Computed values

1. C6H4ClNO in P21: LDA (remark: doubtful: it includes the strain energy of another functional's geometry) ΔEf -0.03 eV atom⁻¹
2. GeTe3 in P4/mmm: PBEsol ΔEf 0.02 eV atom⁻¹
3. InBiSb2O8 in I-4: r²SCAN ΔEf -1.51 eV atom⁻¹
4. Ca3LaPd4 in P4/mmm: r²SCAN ΔEf -0.71 eV atom⁻¹